Computed values

P atom adsorbed on the Al/Co-terminated (110) surface of CoAl by rev-vdW-DF2 → net charge of the adsorbed species by Bader analysis -0.64 e, adsorption-induced work function shift Δφ for a surface area of 0.91 nm² per adsorbate 0.09 eV, maximum harmonic vibrational wavenumber of the adsorbate 344 1/cm
the reaction Ru(acac)2(CO)2* → Ru(acac)2(CO)* + CO* on Ru/Si-terminated CsCl-type RuSi(110), acac: acetylacetonate by harmonic transition-state theory on rev-vdW-DF2 (remark: this method missed its lab check on barriers) → log₁₀ of the forward rate constant k_f (s⁻¹) at 200 °C 9.2, log₁₀ of the forward rate constant k_f (s⁻¹) at 300 °C 9.8, log₁₀ of the forward rate constant k_f (s⁻¹) at 400 °C 10.2, log10 of the reverse reaction rate per site in s⁻¹ at unit coverages and 300 °C -3.3, log10 of the reactive sticking coefficient at 300 °C -2.6
Ta solute atom at the Σ3 (111) symmetric tilt grain boundary about [1-10] in fcc Cu, one solute atom per 0.66 nm² by DFT-r2SCAN (remark: this method missed its lab check) → minimum segregation energy over all sites, relative to a substitutional site in bulk Cu (negative if bound) -0.01 eV
amorphous Ta2O5 surface bearing 4.7 OH groups per nm², reaction BuSH → SBu* + H* (by S-H scission; BuSH = butanethiol), 1.27 nm² cell by r2SCAN+rVV10 (remark: one patch of a glass that a learned potential made; the slab has a lower form) → Bader atomic charge of the Ta atom taking part in the reaction, at the transition state 2.95 e, Bader atomic charge of the O atom taking part in the reaction, at the transition state -1.23 e, Bader atomic charge of the S atom taking part in the reaction, at the transition state -0.48 e, Bader atomic charge of the H atom taking part in the reaction, at the transition state 0.46 e